First-principles data

At the HSE06 level, the Cu_i–Al_Si pair in alpha-quartz SiO2 (charge -1, spin 1/2, about C2 symmetry, nucleus: O with 2 Si at 1.62 Å, 4.59 Å from the atom with the most spin, mean of 2 alike) (remark: this charge is never the stable one) shows a ¹⁷O HFC principal value Aii (lowest in magnitude) of -3.51 MHz, a ¹⁷O A-tensor eigenvalue of intermediate magnitude of -3.60 MHz, a ¹⁷O HFC principal value Aii (greatest in magnitude) of -7.21 MHz and a core correction A1c to the ¹⁷O Fermi-contact hyperfine coupling of 0.81 MHz.
According to HSE06, the Vac_Al–C_Al pair in sapphire (Al2O3) (charge +1, spin 3/2, about C1 symmetry, nucleus: O with 4 Al at 1.87 to 2.01 Å, 6.79 Å from the atom with the most spin) (remark: a state with opposed spins is lower; the ground state is unsure) has a ¹⁷O HFC principal value Aii (lowest in magnitude) of -1.11 MHz, a ¹⁷O A-tensor eigenvalue of intermediate magnitude of -1.15 MHz, a ¹⁷O HFC principal value Aii (greatest in magnitude) of -24.1 MHz and a core correction A1c to the ¹⁷O Fermi-contact hyperfine coupling of 6.25 MHz.
At the HSE06 level, Vac_Mg in MgO (charge +1, spin 3/2, about C2v symmetry, nucleus: O with 5 Mg at 2.01 to 2.05 Å, 3.07 Å from the atom with the most spin) (remark: HSE06, which gave the structure, may spread the hole too far) shows a ¹⁷O HFC principal value Aii (lowest in magnitude) of 1.58 MHz, a ¹⁷O A-tensor eigenvalue of intermediate magnitude of -1.97 MHz, a ¹⁷O HFC principal value Aii (greatest in magnitude) of -3.25 MHz and a core correction A1c to the ¹⁷O Fermi-contact hyperfine coupling of 2.19 MHz.
At the HSE06 level, Ni_Zn in ZnO (charge +1, spin 3/2, about C3v symmetry, nucleus: O with 4 Zn at 1.96 to 2.00 Å, 3.22 Å from the atom with the most spin) shows a ¹⁷O HFC principal value Aii (lowest in magnitude) of 0.55 MHz, a ¹⁷O A-tensor eigenvalue of intermediate magnitude of 1.06 MHz, a ¹⁷O HFC principal value Aii (greatest in magnitude) of 1.06 MHz and a core correction A1c to the ¹⁷O Fermi-contact hyperfine coupling of -0.10 MHz.
At the HSE06 level, P_Hf in monoclinic HfO2 (charge 0, spin 1/2, about C1 symmetry, nucleus: O with 1 P at 1.57 Å and 2 Hf at 2.22 to 2.26 Å, 1.57 Å from the atom with the most spin) (remark: this charge is never the stable one) shows a ¹⁷O HFC principal value Aii (lowest in magnitude) of -20.3 MHz, a ¹⁷O A-tensor eigenvalue of intermediate magnitude of -21.2 MHz, a ¹⁷O HFC principal value Aii (greatest in magnitude) of -71.0 MHz and a core correction A1c to the ¹⁷O Fermi-contact hyperfine coupling of 13.1 MHz.
At the HSE06 level, Cu_Ti in rutile TiO2 [P42/mnm] (charge +2, spin 5/2, about C1 symmetry, nucleus: O with 3 Ti at 1.91 to 2.03 Å, 3.51 Å from the atom with the most spin, mean of 2 alike) (remark: a lower, rearranged state exists) shows a ¹⁷O HFC principal value Aii (lowest in magnitude) of 0.25 MHz, a ¹⁷O A-tensor eigenvalue of intermediate magnitude of -0.56 MHz, a ¹⁷O HFC principal value Aii (greatest in magnitude) of -2.88 MHz and a core correction A1c to the ¹⁷O Fermi-contact hyperfine coupling of 0.94 MHz.
At the HSE06 level, C_i in beta-Ga2O3 [C2/m] (charge +3, spin 1/2, about Cs symmetry, nucleus: O with 1 C at 1.37 Å and 2 Ga at 1.97 to 2.15 Å, 1.37 Å from the atom with the most spin, mean of 2 alike) (remark: this charge is never the stable one) shows a ¹⁷O HFC principal value Aii (lowest in magnitude) of -11.0 MHz, a ¹⁷O A-tensor eigenvalue of intermediate magnitude of -12.3 MHz, a ¹⁷O HFC principal value Aii (greatest in magnitude) of -66.0 MHz and a core correction A1c to the ¹⁷O Fermi-contact hyperfine coupling of 12.7 MHz.
At the HSE06 level, Vac_Sn in rutile SnO2 (charge -1, spin 1/2, about C1 symmetry, nucleus: O with 1 O at 1.31 Å and 2 Sn at 2.25 to 2.26 Å, 1.31 Å from the atom with the most spin) (remark: the state is in doubt) shows a ¹⁷O HFC principal value Aii (lowest in magnitude) of 19.1 MHz, a ¹⁷O A-tensor eigenvalue of intermediate magnitude of 24.7 MHz, a ¹⁷O HFC principal value Aii (greatest in magnitude) of -163 MHz and a core correction A1c to the ¹⁷O Fermi-contact hyperfine coupling of 50.8 MHz.